[LDA] GeI2 (germanium(II) iodide), two-dimensional (2D) nanosheet: hole conductivity effective mass (directional harmonic mean) = 0.695 m_e
[GGA-PBEsol] ordered BaTi0.5Zr0.5O3 [P4/mmm], -2% axial strain in the [100] direction (remark: doubtful): hole conductivity effective mass (directional harmonic mean) = 1.246 m_e
[r²SCAN] ordered Si0.5Ge2.5N4 [Pm], +1.5% axial strain in the [001] direction (remark: doubtful): hole conductivity effective mass (directional harmonic mean) = 5.099 m_e
[GGA-PBEsol] ordered Sn0.5Si0.5HfO4 [Imm2]: hole conductivity effective mass (directional harmonic mean) = 1.668 m_e
[WC] Ba2ZnWO6 (barium zinc tungstate) [Fm-3m], -1.2% axial strain in the [110] direction (remark: doubtful): hole conductivity effective mass (directional harmonic mean) = 0.836 m_e
[revPBE] La3O6Y [P3m1], -3% strain along the [1-100] axis, no transverse cell relaxation (remark: doubtful): hole conductivity effective mass (directional harmonic mean) = 2.215 m_e
[PBEsol+D3(BJ)] ordered Mg0.25Cd0.25Zn0.5O [Amm2]: hole conductivity effective mass (directional harmonic mean) = 0.463 m_e
[r²SCAN] GaVO4 (gallium orthovanadate) [Cmmm]: hole conductivity effective mass (directional harmonic mean) = 1.778 m_e
[GGA-PBEsol] MgTe3Zn2 [Imm2]: hole conductivity effective mass (directional harmonic mean) = 0.248 m_e
[SCAN] AlO4ScZn [R3m], biaxially strained by -3% in the (0001) plane (remark: doubtful): hole conductivity effective mass (directional harmonic mean) = 1.826 m_e
[GLLB-SC] CuPt-ordered Ga0.5Al0.5As: hole conductivity effective mass (directional harmonic mean) = 0.161 m_e
[GGA-PBE] rhombohedral diindium trioxide (remark: doubtful): hole conductivity effective mass (directional harmonic mean) = 1.613 m_e